Calculated properties

At the TASK on r²SCAN geometries level, Al-doped ZnTe (F-43m, 2.8×10²⁰ cm⁻³, 1.56% of Zn sites substituted) (without spin-orbit coupling, r2SCAN+rVV10 cell size and shape kept as before doping, periodically spaced neutral dopants) (remark: not checked against measurements) shows a no. of mobile electrons per dopant atom of 1. According to r2SCAN, orthorhombic Pmc2₁ MgZnO2 with Sb at 1.3×10²¹ cm⁻³ on 6.25% of Zn sites (chemically ordered alloy, neutral supercell dopants, host r2SCAN lattice constants, m site symmetry, SOC neglected) (remark: not checked against measurements; another form is close in energy, and other methods may prefer it; one dopant per cell can't show mixed charge states) has a no. of mobile electrons per dopant atom of 1. According to r2SCAN, C-substituted BP (F-43m, B-site dopant fraction 3.12%, dopant concentration 1.3×10²¹ cm⁻³) (periodically doped with neutral impurities, r2SCAN cell parameters from before doping, excluding SOC) (remark: not checked against measurements) has a no. of mobile electrons per dopant atom of 1. According to r2SCAN, R3m-phase InGaZnO4 doped on the Ga site at Ta/(Ta + Ga) = 11.1 at.% (1.4×10²¹ Ta atoms/cm³) (crystal with separate Ga and Zn layers, neutral dopants in a periodic supercell, undoped r2SCAN lattice parameters, C_s site symmetry, without SOC) (remark: not checked against measurements; another form is close in energy, and other methods may prefer it) has a no. of mobile electrons per dopant atom of 2. According to TASK on r²SCAN geometries, cubic ZnS (F-43m) with a 6.25% I fraction on the S sublattice (1.6×10²¹ cm⁻³) (periodically doped with neutral impurities, r2SCAN cell parameters from before doping, excluding SOC) (remark: not checked against measurements) has a no. of mobile electrons per dopant atom of 1. According to TASK on r²SCAN geometries, MgZnO2 (Pmc21) with In on 6.25% of the Zn sites (1.3×10²¹ cm⁻³) (ordered alloy, periodic array of neutral dopants, at the undoped r2SCAN lattice, no spin-orbit coupling) (remark: not checked against measurements) has a no. of mobile electrons per dopant atom of 1. At the HSE06 on r²SCAN geometries level, Si-substituted BP (F-43m, B-site dopant fraction 3.12%, dopant concentration 1.3×10²¹ cm⁻³) (periodically doped with neutral impurities, r2SCAN cell parameters from before doping, excluding SOC) (remark: not checked against measurements) shows a no. of mobile electrons per dopant atom of 1 and a calculated intrinsic band gap of the host material of 1.961 eV. At the LAK on r²SCAN geometries level, α-Ga2O3 (R-3c) doped with F on 1.04% of the O sites (6.5×10²⁰ cm⁻³) (periodically doped with neutral impurities, r2SCAN cell parameters from before doping, excluding SOC) (remark: not checked against measurements) shows a no. of mobile electrons per dopant atom of 1. At the r2SCAN level, C-substituted BAs (F-43m, B-site dopant fraction 3.12%, dopant concentration 1.1×10²¹ cm⁻³) (periodically doped with neutral impurities, r2SCAN cell parameters from before doping, excluding SOC) (remark: not checked against measurements; one dopant per cell can't show mixed charge states) shows a no. of mobile electrons per dopant atom of 1. According to TASK on r²SCAN geometries, cubic SrTiO3 (Pm-3m) with a 12.5% Sb fraction on the Ti sublattice (2.1×10²¹ cm⁻³) (periodically doped with neutral impurities, r2SCAN cell parameters from before doping, excluding SOC) (remark: not checked against measurements; forms that distort the whole host were lower) has a no. of mobile electrons per dopant atom of 1. At the HSE06 on r²SCAN geometries level, selenium-doped GaAlAs2 (P-4m2) containing 6.8×10²⁰ cm⁻³ of substitutional Se_As (3.12% of that sublattice) (neutral dopants arranged periodically in an ordered alloy, fixed undoped r2SCAN cell, without spin-orbit interaction) (remark: not checked against measurements) shows a no. of mobile electrons per dopant atom of 1 and a calculated intrinsic band gap of the host material of 1.825 eV. According to LAK on r²SCAN geometries, orthorhombic Pmc2₁ MgZnO2 with F at 1.3×10²¹ cm⁻³ on 3.12% of O sites (ordered alloy, periodic array of neutral dopants, site beside 2 Mg and 2 Zn, at the undoped r2SCAN lattice, site symmetry m, no spin-orbit coupling) (remark: not checked against measurements; another form is close in energy, and other methods may prefer it) has a no. of mobile electrons per dopant atom of 1.